DFT results

[PBEsol] SiO2(101) (α-cristobalite, 4.9 single silanols/nm²), band of the O-H stretch of hydrogen-bonded OH bonded to Si (the higher in wavenumber of 2 such; one mode per cell) at the reacting site after the step O-H* + RuCpEt(CO)2 → O-Ru(C5H5)(CO)2* + C2H6, 1.6 nm² cell (remark: not checked against measurements; the product may have lower forms): surface-normal component of the infrared intensity per cell = 4.3 km/mol